Calculations on a shorted capacitor of polar (Pca21) ZrO2 (001) between Mo(110) electrodes (8 cation planes thick, bcc Mo strained to fit the film, abrupt single-domain model, polarization counted from cubic fluorite, with 1 O removed for each outermost cation at its top interface) with LDA on r²SCAN+rVV10 geometries (remark: not checked against measurements; a band edge may be pinned at the Fermi level; such voltages were far off in lab checks, mostly with the wrong sign) yield a built-in voltage (top electron barrier minus bottom, at zero displacement field) of -0.49 V.

Calculations on a shorted metal-ferroelectric-metal structure of Pca2_1 Hf0.5Zr0.5O2(001) with Mo(110) as top and bottom electrodes (8 cation planes thick, ordered alloy, bcc Mo strained to fit the film, abrupt single-domain model, polarization counted from cubic fluorite, with 1/2 F added for each outermost cation at its top interface) with TASK on r²SCAN+rVV10 geometries (remark: not checked against measurements; such voltages were far off in lab checks, mostly with the wrong sign) yield a built-in voltage (top electron barrier minus bottom, at zero displacement field) of 0.02 V.

With LDA on r²SCAN+rVV10 geometries, we obtain for a short-circuited metal-insulator-metal stack (metal: Mo(110), insulator: wurtzite Al0.67Sc0.33N(0001)) (8 cation planes thick, ordered alloy with zigzag chains of the rarer cation, bcc Mo strained to fit the film, single domain, with 1/3 F added for each outermost cation at its top interface) (remark: not checked against measurements; an interface reacted; such voltages were far off in lab checks, mostly with the wrong sign) a built-in voltage (top electron barrier minus bottom, at zero displacement field) of 0.02 V.

Calculations on a shorted metal-ferroelectric-metal structure of Pca2_1 HfO2(111) with Ru(0001) as top and bottom electrodes (6 cation planes thick, hcp Ru strained to fit the film, abrupt single-domain model, polarization counted from cubic fluorite, with 1 O added for each outermost cation at its top interface) with r²SCAN+rVV10 (remark: not checked against measurements; such voltages were far off in lab checks, mostly with the wrong sign) yield a built-in voltage (top electron barrier minus bottom, at zero displacement field) of 0.75 V.

Calculations on a shorted capacitor of polar (Pca21) Hf0.5Zr0.5O2 (111) between Ru(0001) electrodes (6 cation planes thick, ordered alloy, hcp Ru strained to fit the film, abrupt single-domain model, polarization counted from cubic fluorite, with In in place of all the outermost cations and 1/2 O removed for each outermost cation at its top interface) with PBEsol on r²SCAN+rVV10 geometries (remark: not checked against measurements; such voltages were far off in lab checks, mostly with the wrong sign) yield a built-in voltage (top electron barrier minus bottom, at zero displacement field) of 0.75 V.

With r²SCAN+rVV10, we obtain for (0001)-oriented wurtzite Al0.67Sc0.33N sandwiched between bottom Mo(110) and top W(110) in short circuit (8 cation planes thick, ordered alloy with zigzag chains of the rarer cation, bcc Mo and bcc W strained to fit the film, abrupt single-domain model) (remark: not checked against measurements; such voltages were far off in lab checks, mostly with the wrong sign) a built-in voltage (top electron barrier minus bottom, at zero displacement field) of -0.02 V.

With RPBE on r²SCAN+rVV10 geometries, we obtain for a short-circuited TiN(111)/Hf0.5Zr0.5O2(001)/TiN(111) capacitor with a polar Pca2_1 film and Ti-terminated electrodes (8 cation planes thick, ordered alloy, rock-salt TiN strained to fit the film, single domain, polarization counted from cubic fluorite, with Sn in place of all the outermost cations at its top interface) (remark: not checked against measurements; an interface reacted; such voltages were far off in lab checks, mostly with the wrong sign) a built-in voltage (top electron barrier minus bottom, at zero displacement field) of 1.54 V.